Simulation summary

Crystal; Symmetry; Case; Theory; Remark; Result
Ag2FeAlO4; P-3m1; at 600 K; r2SCAN+U; -; "cutoff frequency for 50% of the phonon heat transport in 100 nm grains 127 1/cm; cutoff frequency for 90% of the phonon heat transport in 100 nm grains 346 1/cm"
antimony sulfobromide; Pnma; -; r2SCAN+rVV10; -; "phonon cut-off frequency ν_max 333 1/cm; zone-center wavenumber ν_LO of the highest longitudinal mode 333 1/cm; mean vibrational frequency 146 1/cm; Debye temperature from the mean lattice vibrational frequency 280 K; largest gap in the phonon spectrum 41 1/cm; ZPE 27.1 meV atom⁻¹"
copper thiophosphate; Pmn21; electrons as charge carriers; HSE06 + SOC; -; "S (600 K, doping 1e+18 cm⁻³) -692 uV/K; S (600 K, doping 1e+19 cm⁻³) -494 uV/K; S (600 K, doping 1e+20 cm⁻³) -299 uV/K; S (600 K, doping 1e+21 cm⁻³) -119 uV/K"
RbLiSO4; P21/c; holes; r2SCAN + SOC; The holes are so heavy that they may hop rather than move in bands, which the calculation assumes; "S (300 K, doping 1e+18 cm⁻³) 762 uV/K; S (300 K, doping 1e+19 cm⁻³) 564 uV/K; S (300 K, doping 1e+20 cm⁻³) 365 uV/K; S (300 K, doping 1e+21 cm⁻³) 170 uV/K"
Cu2MgSiTeSe3; Cm; -; DFT (r2SCAN); signs depend on the cell's orientation; "optical-phonon contribution to the Pockels tensor element r51 -0.39 pm/V; optical-phonon contribution to the Pockels tensor element r13 0.25 pm/V; optical-phonon contribution to the Pockels tensor element r42 0.07 pm/V; optical-phonon contribution to the Pockels tensor element r23 -0.29 pm/V; optical-phonon contribution to the Pockels tensor element r53 -0.36 pm/V; optical-phonon contribution to the Pockels tensor element r31 -0.27 pm/V"
SbO2F; Cc; -; DFT (r2SCAN); signs depend on the cell's orientation; "piezoelectric strain tensor component d31 -4.4 pC/N; piezoelectric strain tensor component d32 3.6 pC/N; piezoelectric strain tensor component d33 0.4 pC/N; piezoelectric strain tensor component d35 8.5 pC/N"
KPr(SO4)2; P-1; -; DFT (r2SCAN); -; "one-dimensional rms displacement of K atoms at 298 K 0.127 Å; one-dimensional rms displacement of Pr atoms at 298 K 0.089 Å; one-dimensional rms displacement of S atoms at 298 K 0.084 Å; one-dimensional rms displacement of O atoms at 298 K 0.112 Å"
YAl3C3; P63/mmc; -; r2SCAN + SOC; The undoped crystal's own electrons and holes change the coefficient by 10 μV/K or more up to 10¹⁸ per cm³ at 300 K, up to 10¹⁹ at 600 K and up to 10²⁰ at 900 K, and the second set's often at heavier doping and lower temperature too. Those values, of which some even have their sign reversed, hang on the gap, and on giving electrons and holes the same relaxation time. r2SCAN usually makes a gap too narrow. HSE06 gives these bands a gap of 0.60 eV; "300 K thermoelectric power (TEP) without doping -66 uV/K; 600 K thermoelectric power (TEP) without doping -76 uV/K; 900 K thermoelectric power (TEP) without doping -91 uV/K"
WMoTeSe3; P-6m2; at 300 K; r2SCAN+rVV10; -; "median phonon MFP for thermal transport 120 nm; median v_g of heat-carrying phonons 2.5 km/s; median lifetime of the phonons responsible for heat conduction 44 ps"
Ba2ScInS5; Cmc21; at 600 K; r2SCAN+rVV10; -; "median v_g of heat-carrying phonons along the κ_max direction 1.7 km/s; median relaxation time of heat-carrying phonons along the highest-κ direction 4.2 ps"
Y6PtO12; R-3; -; DFT (r2SCAN); -; "u_rms of Y along c at 298 K 0.067 Å; r.m.s. amplitude of thermal vibration of Y transverse to the c-axis at T = 298 K 0.068 Å; u_rms of Pt along c at 298 K 0.053 Å; r.m.s. amplitude of thermal vibration of Pt transverse to the c-axis at T = 298 K 0.055 Å; u_rms of O along c at 298 K 0.078 Å; r.m.s. amplitude of thermal vibration of O transverse to the c-axis at T = 298 K 0.083 Å"
cubic barium titanate; -; valence-band holes; HSE06 + SOC; -; "peak thermoelectric power factor per relaxation time at 300 K 41 ×10¹⁰ W/(m K² s); peak thermoelectric power factor per relaxation time at 600 K 80 ×10¹⁰ W/(m K² s); peak thermoelectric power factor per relaxation time at 900 K 110 ×10¹⁰ W/(m K² s)"
tetragonal cesium lead bromide; -; -; HSE06 + SOC; -; intrinsic thermopower at 900 K with a scattering rate proportional to the density of states 21 uV/K
ZnIn2SnAs4; I-42m; -; r2SCAN+rVV10; -; "u_rms of As along c at 298 K 0.099 Å; r.m.s. amplitude of thermal vibration of As transverse to the c-axis at T = 298 K 0.099 Å"
ZrVP; Pnma; -; DFT (r2SCAN); -; phonon energy ħω below which 50% of the resistivity ρ(77 K) arises 22 meV
layered antiperovskite Li7O2Br3; -; valence-band holes; HSE06 + SOC; -; "S (600 K, doping 1e+18 cm⁻³) 786 uV/K; S (600 K, doping 1e+19 cm⁻³) 588 uV/K; S (600 K, doping 1e+20 cm⁻³) 390 uV/K; S (600 K, doping 1e+21 cm⁻³) 203 uV/K"